Ir7Hg [Fm-3m], -1.5% biaxial strain parallel to (111), zero out-of-plane strain / PBEsol / R at 589 nm: 76.41 % / real refractive index (589 nm): 2.382 / optical constant k at λ = 589 nm: 5.381 / real refractive index (193 nm): 1.217 / optical constant k at λ = 193 nm: 1.878
C16H22O8 [P-1], at p = 3 GPa / DD-r2SCANH / theoretical direct gap Eg,dir: 5.299 eV
NaAu3HfTe4 [P-43m], +3.6% biaxial strain parallel to (001), zero out-of-plane strain / HSE06 / effective mass of electrons: 0.17 m0
ScMnNS [P4/mmm] / PBEsol / density of electronic states g(E) within roughly 0.2 eV on either side of the Fermi level: 0.406 states/eV per atom / average Fermi velocity: 5.485 10⁵ m/s / spin polarisation near the Fermi level: -28.31 % / Voigt–Reuss–Hill shear modulus: 86.11 GPa / aggregate Young's modulus Y (VRH): 209.6 GPa / elastic stiffness c11: 290.6 GPa
Zn2HgS2Te [I-4m2], at p = 3 GPa / HSE06 / ΔV/V: -4.514 %
CsBaP [P4/nmm] / r2SCAN / Voigt–Reuss–Hill shear modulus: 5.53 GPa / aggregate Young's modulus Y (VRH): 14.86 GPa / elastic stiffness c11: 28.59 GPa / elastic stiffness c12: 5.01 GPa / elastic stiffness c13: 11.97 GPa
MnScSb2 [P-3m1] / HSE12 / cell volume per atom: 24 Å3/atom
Al3AuO6 [P-1] / HSE06 / theoretical bandgap: 3.3 eV
NbAu4 [I4/m] / PBEsol / lowest q = 0 optical phonon frequency ν_opt (minus sign if imaginary): 82.61 cm⁻¹
V6MnCo [Cmmm], at 7.5 GPa / HISS / cell volume per atom: 12 Å3/atom
CaLaGdCu6 [P6_3/mmc] / PBEsol (remark: doubtful) / E − E(P-6m2 ordering): -5.461 meV/atom
In3Al4As4P3 [R3m] / r2SCAN / harmonic mean of the directional hole effective masses: 0.262 m0
NiAgB2Br8 [P-3m1] / r2SCAN / net magnetization: 0.1 Bohr magnetons per atom
SrAg2Pd [Cmcm] / PBEsol / cell volume per atom: 21 Å3/atom
CaIrInSn [Cmc21], at 2 GPa / r2SCAN / cell volume per atom: 22 Å3/atom
Fe10SnSi [C2/m] / PBEsol / heat of formation: -0.1 eV atom⁻¹